Within GGA-PBEsol, trigonal SrSbPO₆ (space group P312) is found to have an electron band mass of 0.46 m_e.

Within LDA, hexagonal CsAcSe₂ (space group P6₃/mmc) is found to have an electron band mass of 0.51 m_e.

tetragonal Rb₅AgO₂Te (space group P4/mmm) was studied in GGA-PBEsol, where its electron band mass equals 0.48 m_e.

trigonal Cs₃FBr₂ (space group P3̄m1) was studied in TASK, where its electron band mass equals 0.62 m_e.

Within GLLB-SC, Pb2CdS2Se (space group P-3m1) is found to have an electron band mass of 0.28 m_e.

ZnCdAl2I8 (space group P1) was studied in r2SCAN+D3(BJ), where its electron band mass equals 0.61 m_e.

Within LDA (VWN), cubic CsRbKP (space group F4̄3m) is found to have an electron band mass of 0.14 m_e.

Within r²SCAN, tetragonal Ga₂SeI₄ (space group I4/mmm) is found to have an electron band mass of 0.39 m_e.

Within HSE06+D3(BJ), RbTaOI4 (space group C2) (remark: doubtful) is found to have an electron band mass of 1.34 m_e.

Within GGA-PBEsol, Ba2CaTe3 (space group P-3m1) is found to have an electron band mass of 0.35 m_e.

tetragonal Cs₂CaMgSb₂ (space group P4̄m2) was studied in r²SCAN, where its electron band mass equals 0.23 m_e.

monoclinic MgHfSiO₅ (space group C2/c) was studied in r2SCAN+D3(BJ)-ATM, where its electron band mass equals 0.48 m_e.

Within PBEsol+D3(BJ), MgBeSi2P4 (space group I-4) is found to have an electron band mass of 0.40 m_e.

orthorhombic CdAlAsO (space group Pca2₁) was studied in r²SCAN, where its electron band mass equals 0.14 m_e.

Within WC, monoclinic Li₄TeSeS₄ (space group C2/m) is found to have an electron band mass of 0.35 m_e.

Within rVV10, triclinic TlClBr₂ (space group P1) is found to have an electron band mass of 0.31 m_e.